LDA predicts that La2 Na1 S2 Se2 Tl1 [P2/m] (remark: doubtful: it includes the strain energy of another functional's geometry) has a mixing energy relative to NaLa2TlSe4 and NaLa2TlS4 in the P2/m structure of 9.729 meV/atom.